r2SCAN predicts that Pb2Na2S3 (C2/m, no. 12) has an average volume per atom of 28.7 Å³/atom.